ωB97M-V/SMD//B3LYP-D4 with no outer waters predicts that [V(C4H4O6)(H2O)4]⁺(aq) (octahedral, triplet, ligand bound by 1 alcohol O and 1 carboxyl O, protonated at alcohol O and carboxyl O; ligand, in any protonation state: L-tartrate) has a Wiberg bond order between vanadium and the ligand's alcohol oxygen of 0.84, a V–O(carboxyl) Wiberg bond index of 0.41, a min. V–O(aqua) Wiberg bond order (WBO) of 0.27 and a largest V–water Wiberg bond order of 0.34.